Simulation summary

With r2SCAN+rVV10, we obtain for amorphous C57Si24B13H6 at 2.002 g/cm³ (remark: a learned potential made the glass; this method failed its lab check; its conductivities tend to be low) a thermal conductivity (Allen-Feldman, 300 K) of 0.898 W/(m·K) and a thermal diffusivity at 300 K of 0.535 mm²/s.

With r2SCAN+rVV10, we obtain for amorphous silicon-carbon (36 at.% Si and 64 at.% C, ρ = 2.043 g/cm³) (remark: a learned potential made the glass; this method failed its lab check; its conductivities tend to be low) a thermal conductivity (Allen-Feldman, 300 K) of 0.861 W/(m·K) and a thermal diffusivity at 300 K of 0.537 mm²/s.

Calculations on amorphous Hf₀.₄Ta₀.₃₅Si₀.₂₅Ox with r2SCAN+rVV10 (remark: a learned potential made the glass; this method failed its lab check; its conductivities tend to be low) yield a thermal conductivity (Allen-Feldman, 300 K) of 0.662 W/(m·K) and a thermal diffusivity at 300 K of 0.298 mm²/s.

Calculations on an amorphous solid of 25.0% Ge, 25.0% Sb, 50.0% Te by atoms with r2SCAN+rVV10 (remark: a learned potential made the glass; this method failed its lab check; its conductivities tend to be low) yield a thermal conductivity (Allen-Feldman, 300 K) of 0.161 W/(m·K) and a thermal diffusivity at 300 K of 0.129 mm²/s.

Calculations on amorphous Si76La24 oxynitride with 18% N with r2SCAN+rVV10 (remark: a learned potential made the glass; this method failed its lab check; its conductivities tend to be low) yield a thermal conductivity (Allen-Feldman, 300 K) of 0.734 W/(m·K) and a thermal diffusivity at 300 K of 0.392 mm²/s.

Calculations on amorphous SnWGaOx (Sn:W:Ga = 79:13:8) with r2SCAN+rVV10 (remark: a learned potential made the glass; this method failed its lab check; its conductivities tend to be low) yield a thermal conductivity (Allen-Feldman, 300 K) of 0.720 W/(m·K) and a thermal diffusivity at 300 K of 0.307 mm²/s.

Calculations on amorphous Zr₀.₃₇La₀.₃₁Al₀.₂₅Si₀.₀₇Ox with r2SCAN+rVV10 (remark: a learned potential made the glass; this method failed its lab check; its conductivities tend to be low) yield a thermal conductivity (Allen-Feldman, 300 K) of 0.841 W/(m·K) and a thermal diffusivity at 300 K of 0.367 mm²/s.

With r2SCAN+rVV10, we obtain for amorphous Ge–Sb–Se (26 at.% Ge, 17 at.% Sb and 57 at.% Se) (remark: a learned potential made the glass; this method failed its lab check; its conductivities tend to be low) a thermal conductivity (Allen-Feldman, 300 K) of 0.160 W/(m·K) and a thermal diffusivity at 300 K of 0.118 mm²/s.

With r2SCAN+rVV10, we obtain for amorphous Ge–Sb–Se (49 at.% Ge, 12 at.% Sb and 39 at.% Se) (remark: a learned potential made the glass; this method failed its lab check; its conductivities tend to be low) a thermal conductivity (Allen-Feldman, 300 K) of 0.204 W/(m·K) and a thermal diffusivity at 300 K of 0.138 mm²/s.

With r2SCAN+rVV10, we obtain for amorphous Hf55Si26Al19 oxide (remark: a learned potential made the glass; this method failed its lab check; its conductivities tend to be low) a thermal conductivity (Allen-Feldman, 300 K) of 0.713 W/(m·K) and a thermal diffusivity at 300 K of 0.312 mm²/s.

Calculations on amorphous In₀.₅Sn₀.₂₉Al₀.₂₁Ox with r2SCAN+rVV10 (remark: a learned potential made the glass; this method failed its lab check; its conductivities tend to be low) yield a thermal conductivity (Allen-Feldman, 300 K) of 0.795 W/(m·K) and a thermal diffusivity at 300 K of 0.319 mm²/s.

Calculations on amorphous Ge–Si–Te–S (22 at.% Ge, 24 at.% Si, 6 at.% Te and 48 at.% S) with r2SCAN+rVV10 (remark: a learned potential made the glass; this method failed its lab check; its conductivities tend to be low) yield a thermal conductivity (Allen-Feldman, 300 K) of 0.208 W/(m·K) and a thermal diffusivity at 300 K of 0.158 mm²/s.